Simulation summary

An O atom (bonded to 1 H at 1.00 Å and 2 Al at 1.85 to 1.92 Å; bonded to the added H; 2.6 Å into the amorphous Al2O3 from the interface) at an O vacancy with added 2 H (charge +2; 1.8 Å into the amorphous Al2O3 from the interface) in a stack of non-crystalline Al2O3 layer over a non-crystalline SiO2 underlayer was studied in r2SCAN ΔSCF on HSE06 geometries (remark: atoms' shifts narrowly missed their lab check; one small model of the interface; includes a wider rearrangement of the stack), where its ΔE_B(O 1s) referenced to the average line position inside the a-Al2O3 layer without the defect equals 2.17 eV.

An O atom (neighbours Zn at 1.91 Å (which has 4 O), Ga at 1.95 Å (5 O), Zn at 2.01 Å (4 O), Zn at 2.02 Å (5 O)) in amorphous Ga-Zn oxide (Ga:Zn = 1:2) (defect-free, quenched sample 4) was studied in HSE06 ΔSCF on r2SCAN geometries (remark: not checked against measurements; a learned potential made the glass), where its XPS chemical shift ΔE_b of the O 1s level relative to its mean in the defect-free film equals -0.54 eV.

Within LAK ΔSCF on r2SCAN geometries, an O atom (neighbours Ga at 1.80 Å (which has 4 O), Ga at 1.87 Å (4 O), In at 2.13 Å (6 O); 2.96 Å from the defect) at an O vacancy holding one H (charge +1; as H on metal; the missing O was bonded to 1 Ga and 3 Zn; nearest metals Zn at 1.8 Å, Zn at 1.8 Å, Zn at 2.2 Å, Ga at 2.7 Å and Zn at 3.3 Å) in amorphous In-Ga-Zn oxide (In:Ga:Zn = 1:1:2) (remark: not checked against measurements; a learned potential made the glass; without the cell's charged background, about 0.2 eV higher per unit of positive charge) is found to have a XPS chemical shift ΔE_b of the O 1s level relative to its mean in the defect-free film of 0.93 eV.

Within r2SCAN ΔSCF, an O atom (neighbours In at 2.09 Å (which has 5 O), In at 2.16 Å (5 O), In at 2.23 Å (5 O), In at 2.25 Å (6 O); 2.48 Å from the defect) at an O vacancy holding one H (charge +1; as H on metal; the missing O was bonded to 3 In and 1 Zn; nearest metals Zn at 2.0 Å, In at 2.1 Å, In at 2.2 Å, In at 2.8 Å and In at 3.5 Å) in amorphous indium-zinc oxide (2:1 In:Zn) (remark: not checked against measurements; a learned potential made the glass; without the cell's charged background, about 0.2 eV higher per unit of positive charge) is found to have a XPS chemical shift ΔE_b of the O 1s level relative to its mean in the defect-free film of 0.58 eV.

An O atom (neighbours Ga at 1.88 Å (which has 4 O), In at 2.22 Å (5 O), In at 2.26 Å (5 O); 3.93 Å from the defect) at an O vacancy holding one H (charge +1; as H on metal; the missing O was bonded to 4 In; nearest metals In at 2.0 Å, In at 2.3 Å, In at 2.4 Å, In at 2.5 Å and In at 3.3 Å) in amorphous indium-gallium oxide (2:1 In:Ga) was studied in LAK ΔSCF on r2SCAN geometries (remark: not checked against measurements; a learned potential made the glass; includes a lasting rearrangement of the glass; without the cell's charged background, about 0.2 eV higher per unit of positive charge), where its XPS chemical shift ΔE_b of the O 1s level relative to its mean in the defect-free film equals -0.28 eV.

An O atom (bonded to 1 H at 0.97 Å, 1 Ga at 1.86 Å and 1 In at 2.35 Å; bonded to the added H; 6.3 Å into the amorphous InGaZnO4 from the interface) at C on O's site with added H (charge +5; 5.2 Å into the amorphous InGaZnO4 from the interface) in a stack of non-crystalline SiO2 layer over a non-crystalline InGaZnO4 underlayer was studied in r2SCAN ΔSCF on HSE06 geometries (remark: atoms' shifts narrowly missed their lab check; one small model of the interface; includes a wider rearrangement of the stack; an unsure alignment; atoms move off their sites), where its O 1s chemical shift relative to the same atom in the absence of the defect equals 1.50 eV.

An O atom (neighbours Ga at 1.81 Å (which has 4 O), Zn at 1.86 Å (4 O), Zn at 1.93 Å (4 O)) in amorphous In-Ga-Zn oxide (In:Ga:Zn = 1:1:4) (defect-free, quenched sample 6) was studied in LAK ΔSCF on r2SCAN geometries (remark: not checked against measurements; a learned potential made the glass), where its XPS chemical shift ΔE_b of the O 1s level relative to its mean in the defect-free film equals 0.16 eV.

An O atom (bonded to 2 Si at 1.61 to 1.68 Å with an angle of 119°; 3.1 Å from the defect's centre; 0.4 Å into the amorphous SiO2 from the interface) at a Ge dangling bond (backed by two Si and one Ge) (charge -1; 0.9 Å into the Si0.25Ge0.75 from the interface) in a stack of SiO2 on relaxed Si0.25Ge0.75(001) was studied in HSE06 ΔSCF (remark: atoms' shifts narrowly missed their lab check; one small model of the interface; the alloy is an ordered stand-in), where its ΔE_B(O 1s) referenced to the average line position inside the a-SiO2 layer without the defect equals -1.91 eV.

A surface O atom (bonded to 4 La; 1.0 Å below the adsorbate-free surface's top heavy atom) beside reacted SiH2Cl2 (split into ClH2Si (on La and O) and Cl (on La)) on pristine hexagonal La2O3(0001) (adsorption density 0.83 nm⁻²) was studied in r2SCAN ΔSCF on r2SCAN+rVV10 geometries (remark: its lab check passed, but had no case like this; the substrate's O line converged slowly; other products may be lower; a little less sure, as it converged slowly), where its O 1s relative binding energy (substrate line set to zero) equals -0.19 eV and its final-state relaxation term in BE(O 1s) − BE(substrate O 1s) equals 0.12 eV.

Within HSE06 ΔSCF on r2SCAN+rVV10 geometries, an O atom (bonded to H and C; donating an H bond to O) of intact adsorbed hexafluoroacetylacetone (enol) on fluorinated (001)-oriented m-HfO2 slab with 7.6 bridge-bonded F atoms per nm² (adsorption density 0.95 nm⁻²) (remark: not checked against measurements; one of several forms of this termination; the surface is metastable, as it has a lower form; at best metastable, as a reacted form is lower) is found to have an O 1s XPS binding-energy shift w.r.t. O bonded to H and C in gas-phase 1,1,1,5,5,5-hexafluoro-2,4-pentanedione (Hhfac) of -1.24 eV.

Within PBEsol ΔSCF on HSE06 geometries, an O atom (bonded to 1 Ga at 1.82 Å, 1 Zn at 1.98 Å and 1 In at 2.08 Å; 1.6 Å from the defect's centre; 3.0 Å into the amorphous InGa3Zn2O8 from the interface) at interstitial H (charge +1; 1.6 Å into the amorphous InGa3Zn2O8 from the interface) in a stack of amorphous Al2O3 on amorphous InGa3Zn2O8 (remark: atoms' shifts narrowly missed their lab check; one small model of the interface) is found to have an O 1s chemical shift relative to the same atom in the absence of the defect of 0.54 eV, a contribution of initial-state effects to the oxygen 1s XPS shift compared with the same atom without the defect of 0.56 eV and an O 1s chemical shift due to final-state effects, relative to the same atom in the defect-free system of -0.02 eV.

An O atom (bonded to 1 Si at 1.64 Å, 1 Hf at 2.16 Å and 1 Zr at 2.21 Å; 3.0 Å from the defect's centre; 0.1 Å into the orthorhombic Hf0.5Zr0.5O2 from the interface) at an O vacancy with added H (charge +1; 0.8 Å into the orthorhombic Hf0.5Zr0.5O2 from the interface) in a stack of o-phase Hf0.5Zr0.5O2(100) on an amorphous SiO2 layer was studied in HSE06 ΔSCF (remark: atoms' shifts narrowly missed their lab check; one small model of the interface; the alloy is an ordered stand-in), where its O 1s BE shift with respect to the mean line of pristine o-Hf0.5Zr0.5O2 equals 0.82 eV.

Within LAK ΔSCF on r2SCAN geometries, an O atom (of a hydroxyl; neighbours In at 2.11 Å (which has 6 O), In at 2.24 Å (6 O), In at 2.40 Å (5 O); H at 1.022 Å; 1.02 Å from the defect) at interstitial H (charge -1; as a hydroxyl; nearest metals In at 2.4 Å, In at 2.5 Å, In at 2.7 Å, In at 2.9 Å and In at 2.9 Å) in glassy In2O3 (remark: a learned potential made the glass; it may ionize in a larger cell; metals trap two of the electrons, and in HSE06 such forms are almost never as stable as charge +1; includes a lasting rearrangement of the glass; without the cell's charged background, about 0.2 eV higher per unit of positive charge) is found to have a XPS chemical shift ΔE_b of the O 1s level relative to its mean in the defect-free film of 1.20 eV.

Within LAK ΔSCF on r2SCAN geometries, an O atom (of a hydroxyl; neighbours Zn at 2.05 Å (which has 5 O), Zn at 2.06 Å (5 O), In at 2.21 Å (6 O); H at 0.985 Å; 0.98 Å from the defect) at interstitial H (charge -1; as a hydroxyl; nearest metals In at 2.3 Å, In at 2.5 Å, Zn at 2.5 Å, Zn at 2.6 Å and Zn at 2.7 Å) in a-In–Ga–Zn–O with cation ratio In:Ga:Zn = 2:1:3 (remark: a learned potential made the glass; metals trap two of the electrons, and in HSE06 such forms are almost never as stable as charge +1; without the cell's charged background, about 0.2 eV higher per unit of positive charge) is found to have a XPS chemical shift ΔE_b of the O 1s level relative to its mean in the defect-free film of 0.75 eV.

An O atom (neighbours Ga at 1.80 Å (which has 4 O), Ga at 1.89 Å (5 O), In at 2.13 Å (6 O); 3.46 Å from the defect) at an O vacancy holding one H (charge +1; as H on metal; the missing O was bonded to 1 In, 2 Ga and 1 Zn; nearest metals Ga at 1.8 Å, Zn at 1.8 Å, In at 2.2 Å, Ga at 2.9 Å and In at 3.7 Å) in a-In–Ga–Zn–O with cation ratio In:Ga:Zn = 2:1:1 was studied in LAK ΔSCF on r2SCAN geometries (remark: not checked against measurements; a learned potential made the glass; without the cell's charged background, about 0.2 eV higher per unit of positive charge), where its XPS chemical shift ΔE_b of the O 1s level relative to its mean in the defect-free film equals -0.29 eV.

An O atom (neighbours Zn at 2.00 Å (which has 4 O), Zn at 2.06 Å (5 O), Zn at 2.06 Å (4 O), In at 2.14 Å (5 O); 3.92 Å from the defect) at an O vacancy holding one H (charge +1; as H on metal; the missing O was bonded to 1 In and 2 Zn; nearest metals Zn at 1.9 Å, Zn at 2.0 Å, In at 2.3 Å, Zn at 2.8 Å and Zn at 3.1 Å) in a-In–Ga–Zn–O with cation ratio In:Ga:Zn = 5:1:6 was studied in HSE06 ΔSCF on r2SCAN geometries (remark: not checked against measurements; a learned potential made the glass; includes a lasting rearrangement of the glass; without the cell's charged background, about 0.2 eV higher per unit of positive charge), where its XPS chemical shift ΔE_b of the O 1s level relative to its mean in the defect-free film equals -0.55 eV.

An O atom (neighbours Ga at 1.85 Å (which has 4 O), Ga at 1.90 Å (4 O), Zn at 1.92 Å (4 O); 2.28 Å from the defect) at an O vacancy (charge 0; the missing O was bonded to 1 In, 1 Ga and 2 Zn; nearest metals In at 1.5 Å, Zn at 1.8 Å, Ga at 2.0 Å, Zn at 2.5 Å and Ga at 3.6 Å) in a-In–Ga–Zn–O with cation ratio In:Ga:Zn = 1:3:2 was studied in r2SCAN ΔSCF (remark: not checked against measurements; a learned potential made the glass), where its XPS chemical shift ΔE_b of the O 1s level relative to its mean in the defect-free film equals 0.12 eV.